hexagonal TiNbAlC(11-20) surface (space group P-6m2), 6.2 Å film
functional: MACE-MPA-0 (machine-learned potential)
surface formation energy: 2.34 J m⁻²

orthorhombic ordered Ga0.8Al0.2P(100) surface (space group Imm2), 5.8 Å film
functional: GGA-PBE
surface formation energy: 0.84 J m⁻²

L10 NiFe(110) surface (space group P4/mmm), 10.5 Å film
functional: GGA-PBEsol
surface formation energy: 2.80 J m⁻²

In2GaAlAs4 (space group Cm), (010) surface, 6.2 Å film
functional: SevenNet-l3i5 (machine-learned potential)
surface formation energy: 0.52 J m⁻²

alpha-niobium hemicarbide(100) surface (space group Pnma), 16.3 Å film
functional: PET-MAD-S 1.6 (machine-learned potential)
surface formation energy: 3.20 J m⁻²

monoclinic Mg2Zn(001) surface (space group C2/m), 7.1 Å film
functional: MACE-MPA-0 (machine-learned potential)
surface formation energy: 0.69 J m⁻²

rocksalt strontium monotelluride(110) surface, 7.0 Å film
functional: PET-OMat-S (machine-learned potential)
surface formation energy: 0.60 J m⁻²

theta-aluminum(III) oxide(100) surface (space group C2/m), 5.8 Å film
functional: GGA-PBEsol
remark: doubtful: it includes the strain energy of another functional's geometry
surface formation energy: 0.73 J m⁻²
experimental value: Al2O3 (phase not stated): mean surface energy = 0.905 J/m² (polycrystal)

pyrite-type CdS2(001) surface (space group Pa-3), 6.3 Å film
functional: CHGNet 0.3.0+D3(BJ) (machine-learned potential)
surface formation energy: 0.36 J m⁻²

delafossite copper indium oxide(11-20) surface, 8.3 Å film
functional: PET-MAD-S 1.6 (machine-learned potential)
surface formation energy: 1.09 J m⁻²

monoclinic GaInAlN3(100) surface (space group C2/m), 15.0 Å film
functional: LDA
remark: doubtful: it includes the strain energy of another functional's geometry
surface formation energy: 2.27 J m⁻²

wurtzite cadmium monoxide(10-10) surface, 15.5 Å film
functional: LDA
surface formation energy: 0.96 J m⁻²
experimental value: CdO (Fm-3m): mean surface energy = 0.5 J/m² (rough surface enthalpy from heat of dissolution of powder, heat of solution calorimetry)

tetragonal Ti2SnN3Br(110) surface (space group P4/mmm), 10.8 Å film
functional: GGA-PBEsol
surface formation energy: -0.14 J m⁻²

orthorhombic CsYHgSe3(110) surface (space group Cmcm), 4.1 Å film
functional: r²SCAN
surface formation energy: 0.45 J m⁻²

ZnSiN2 (space group R3m), (11-20) surface, 4.6 Å film
functional: SevenNet-l3i5 (machine-learned potential)
surface formation energy: 1.30 J m⁻²

cubic CuAl3(111) surface (space group Pm-3m), 4.5 Å film
functional: LDA
remark: doubtful: it includes the strain energy of another functional's geometry
surface formation energy: 1.03 J m⁻²

MnP-type palladium monosilicide(010) surface (space group Pnma), 5.2 Å film
functional: PET-OMat-S (machine-learned potential)
surface formation energy: 1.17 J m⁻²

zincblende aluminium arsenide(110) surface, 6.0 Å film
functional: CHGNet 0.3.0 (machine-learned potential)
surface formation energy: 0.45 J m⁻²

orthorhombic ordered Hf0.5Ti0.5Si2(010) surface (space group Amm2), 7.2 Å film
functional: PET-OMAD-S (machine-learned potential)
surface formation energy: 2.02 J m⁻²

HfZrSi2 (space group P21/m), (100) surface, 5.3 Å film
functional: vdW-DF
remark: doubtful: it includes the strain energy of another functional's geometry
surface formation energy: 1.66 J m⁻²

rocksalt zinc monoxide(110) surface (space group Fm-3m), 7.7 Å film
functional: MACE-MPA-0+D3(BJ) (machine-learned potential)
surface formation energy: 1.88 J m⁻²

wurtzite cadmium(II) telluride(10-10) surface, 11.9 Å film
functional: MS2
remark: doubtful: it includes the strain energy of another functional's geometry
surface formation energy: 0.24 J m⁻²

B1 columbium carbide(110) surface, 6.3 Å film
functional: GGA-PBE
remark: doubtful: it includes the strain energy of another functional's geometry
surface formation energy: 3.01 J m⁻²
experimental value: NbC (Fm-3m): mean surface energy = 2.35 J/m²

PdCoO2 delafossite(11-20) surface, 4.2 Å film
functional: r²SCAN
remark: doubtful: it includes the strain energy of another functional's geometry
surface formation energy: 1.94 J m⁻²

trigonal SrSnMoO6(11-20) surface (space group P312), 8.0 Å film
functional: GGA-PBE
remark: doubtful: it includes the strain energy of another functional's geometry
surface formation energy: 0.78 J m⁻²

orthorhombic IrSbS(100) surface (space group Pmn21), 9.6 Å film
functional: PW91
remark: doubtful: it includes the strain energy of another functional's geometry
surface formation energy: 1.40 J m⁻²

MnCoAl2 (space group P4/mmm), (110) surface, 7.9 Å film
functional: GGA-PBEsol
surface formation energy: 2.33 J m⁻²

orthorhombic Ta3CN2(010) surface (space group Amm2), 4.6 Å film
functional: GGA-PBE
surface formation energy: 3.14 J m⁻²

trigonal Ge2SiC(11-20) surface (space group P3m1), 3.5 Å film
functional: r²SCAN
surface formation energy: 0.62 J m⁻²

orthorhombic Hf3C2N(001) surface (space group Immm), 4.9 Å film
functional: GGA-PBE
remark: doubtful: it includes the strain energy of another functional's geometry
surface formation energy: 4.11 J m⁻²

beta-GaAlO3(100) surface, 5.9 Å film
functional: GGA-PBE
surface formation energy: 0.58 J m⁻²

vacancy-ordered double perovskite K2PtBr6 (space group Fm-3m), (111) surface, 18.3 Å film
functional: GGA-PBE
surface formation energy: 0.05 J m⁻²